Calculated properties

With HSE06, we obtain for interstitial H in Ca4P6O19 [P-1] a transition level above valence band (+1/-1) of 4.41 eV and a transition level below conduction band (+1/-1) of 3.02 eV. Calculations on F_{O} in CaGeO3 wollastonite [P-1, triclinic] (site 2i at 0.23 0.64 0.54) with r2SCAN with HSE06 band edges yield a transition level above valence band (+1/-1) of 3.51 eV and a transition level below conduction band (+1/-1) of 1.91 eV. Calculations on the (001) face of IrErSi [Pnma, orthorhombic] (outermost layer Er, subsurface Si) with r2SCAN yield a tensile surface stress averaged over directions of 2.3 N/m. Calculations on the (101) face of La5Li5Si4N12 [P-4b2, tetragonal] (outermost layer LaN2 (out of LiLaSiN2), subsurface LiN, from the bulk band edges) with HSE06 yield an electron affinity of 0.55 eV. With r2SCAN+rVV10, we obtain for TcReS4 [P-1, triclinic] an energy above hull of 0.0 meV/atom, a cohesive energy of 5.21 eV/atom, a density of 6.23 g/cm³ and a formation energy with spin-orbit coupling of -0.698 eV/atom. Calculations on a neodymium-for-silver substitution in AgGa3As2Se2 [#115] (defect formation energy minimized over growth conditions) with r2SCAN with HSE06 band edges (remark: further charges may be stable) yield a formation energy with Fermi level in mid gap of 1.70 eV. With r2SCAN+rVV10, we obtain for In4BrCl3 [Pmn21] an exfoliation energy of 16.8 meV/Å², an exfoliation energy of 77 meV/atom, an exfoliation energy from a better stacking of 18.6 meV/Å², a layer ionisation energy of 5.56 eV and a layer electron affinity of 2.41 eV. With r2SCAN+rVV10, we obtain for Li2PaBr6 [P-31m] a magnetisation of 0.045 T. With r2SCAN, we obtain for Co4La2Ba2O11 [Pmmm, orthorhombic] a magnetic moment of 0.00 μB/atom. With r2SCAN with HSE06 band edges, we obtain for Zr_{Y} in 4M-YSeF (site 2e at 0.54 0.25 0.37) a transition level above valence band (+1/0) of 2.10 eV, a transition level below conduction band (+1/0) of 0.95 eV, a transition level above valence band (0/-1) of 2.71 eV and a transition level below conduction band (0/-1) of 0.35 eV. Calculations on the (0001) face of ε-Fe2N [P-31m, trigonal] (outermost layer a half-occupied layer of N, subsurface 3 Fe) with r2SCAN yield a surface energy of 1.55 J/m2. Calculations on the (001) face of Zn2RuSc2 [I4/mmm, tetragonal] (outermost layer Zn, subsurface Zn) with r2SCAN yield a work function of 4.11 eV.